DFT results

r2SCAN ΔSCF on r2SCAN+rVV10 geometries gives a Zn atom (bonded to 2 C) of intact adsorbed ZnEt2 on HfO2(-111) (monoclinic, fluorinated, F coverage 18.3 nm⁻²) (coverage 0.76 per nm²) (remark: its lab check passed, but had no case like this; the surface is metastable, as it has a lower form; its calibration, in a metal, may not carry over; a bond of the surface opens) a Zn 2p3/2 binding energy (referenced to the vacuum level of the adsorbate-free surface, calibrated to one measured line) of 1028.12 eV.
ωB97M-V//r2SCAN+rVV10 predicts that the reaction CH3(g) + H* → CH4(g) (abstraction by a radical) at a surface N adatom on H-covered AlN(0001)-(2×2) surface with N adatoms (1.00 nm² cell) (remark: not checked against measurements) has a reaction energy ΔE, separated reactants → separated products of 0.46 eV, a ΔE_rxn from the separated reactants to the adsorbed products, prior to desorption of 0.37 eV and a desorption energy of the volatile product of 0.09 eV.
r2SCAN on HSE06 geometries predicts that Hf on Si's site next to N on O's site in alpha-quartz SiO2 [P3221] (charge +1, spin 1, about C1 symmetry, nucleus: O with 1 Si at 1.61 Å and 1 Hf at 1.88 Å, 2.86 Å from the atom with the most spin) (remark: in a test radical the isotropic part was over 25% off the all-electron value) has an isotropic hyperfine parameter a for ¹⁷O of -2.34 MHz and a ¹⁷O anisotropic hfi parameter (A∥ − a)/2 of -1.84 MHz.
LAK on r2SCAN geometries gives an In atom (bonded to 6 O at 2.11 to 2.29 Å) in amorphous In2O3 (a-In2O3) (defect-free, quenched sample 5) (remark: such values missed their lab check, which had only other elements; a learned potential made the glass) a ¹¹⁵In NQCC (C_Q) of 137 MHz.